Crystal  Symmetry  Theory  Average Bader volume per Cu atom [Å³]  Average Bader volume per Co atom [Å³]  Average Bader volume per Si atom [Å³]  Average Bader volume per S atom [Å³]
Cu2CoSiS4  Pmn21  r2SCAN  13.4  12.8  6.1  23.8